Q: What does r2SCAN+rVV10 give for La4PSe2S (P2/m)?
A: The nearest-neighbour La–P distance is 2.93 Å, the nearest-neighbour La–S distance is 2.95 Å and the nearest-neighbour La–Se distance is 3.07 Å.

Q: What does r2SCAN give for Ti3Ga3Al2 (Pmmm)?
A: The nearest-neighbour Ti–Ga distance is 2.68 Å, the nearest-neighbour Ga–Al distance is 2.72 Å and the nearest-neighbour Ti–Al distance is 2.78 Å.

Q: What does r2SCAN give for Ti6PdSe2 (P-62m)?
A: The nearest-neighbour Ti–Pd distance is 2.51 Å and the nearest-neighbour Ti–Se distance is 2.61 Å.

Q: What does r2SCAN+rVV10 give for CrV2Se2S4 (Pc)?
A: The nearest-neighbour V–S distance is 2.35 Å and the nearest-neighbour Cr–Se distance is 2.44 Å.